First-principles data

crystal; space group; case; functional; remark; result
GaSc4Fe6MnO18; No. 14; -; r2SCAN+U+rVV10; -; "magnetisation with spins free to turn 0.11 T; lead of the lowest order, collinear or not, over parallel spins 204 meV per magnetic atom"
Cu2Au2TiO4; P-1; -; r2SCAN+U; the magnetic order is undecided; "largest atomic moment 0.57 μB; magnetisation 0.04 T; size of the spin polarisation at Fermi level 25 %; lead of parallel spins over the best other order -28 meV per magnetic atom"
Al2SrBa2N4; No. 2; -; r2SCAN meta-GGA; -; magnetic moment 0.00 μB per atom
VRu2O5; No. 2; -; r2SCAN+U; -; formation energy -1.49 eV per atom
NiFeVO4; Imma; -; r2SCAN+U; -; formation energy -1.81 eV per atom
TlTeF5; No. 62; -; G₀W₀@r2SCAN, before the exciton; -; calculated band gap by G0W0, before the exciton 7.53 eV
Zr2CrMn2Pd13; P-62m; -; r2SCAN meta-GGA; -; "shear modulus 55 GPa; Young's modulus 149 GPa"
Y2Fe2GaGe2Si; P1; no spin; r2SCAN meta-GGA; -; formation energy -0.52 eV per atom
Mn2BaSbP; No. 107; -; r2SCAN meta-GGA; -; "shear modulus 28 GPa; Young's modulus 69 GPa"
Al16Fe4Nb3Ti; No. 123; -; GGA-PBEsol; -; volume 14.4 Å³ per atom
Cr4Tc2NiAl2B6; Cmmm; (131) surface, no spin; GGA-PBEsol; -; work function 4.96 eV
VRuAlO5; No. 9; -; r2SCAN+U; -; formation energy -2.30 eV per atom